Computed values

[PBE+D3(BJ)] HfSn₃S₇Se (space group Pm), uniaxially strained by -1% along [100]: strain energy Es = 0.774 meV atom⁻¹, σ (uniaxial, tension positive) = -1.054 GPa